Q: What does r²SCAN + SOC give for PbZnP2O7 (P21/c)?
A: The valence-band spin splitting is 0.00 meV, the α (VB spin splitting) is 0.00 eV Å, the spin splitting of the conduction band is 0.00 meV and the coefficient α of the linear-in-k spin splitting in the conduction band is 0.00 eV Å.

Q: What does r²SCAN + SOC give for HgBeS2 (mercury beryllium sulfide) (I-42d)?
A: The valence-band spin splitting is 0.00 meV and the spin splitting of the conduction band is 0.00 meV.

Q: What does r²SCAN + SOC give for Li4Y3InS8 (lithium yttrium indium sulfide) (R-3m)?
A: The valence-band spin splitting is 0.00 meV, the α (VB spin splitting) is 0.00 eV Å, the spin splitting of the conduction band is 0.00 meV and the coefficient α of the linear-in-k spin splitting in the conduction band is 0.00 eV Å.

Q: What does r²SCAN + SOC give for BiBrCl2 (Cm)?
A: The valence-band spin splitting is 59 meV, the spin splitting of the conduction band is 46 meV and the coefficient α of the linear-in-k spin splitting in the conduction band is 0.23 eV Å.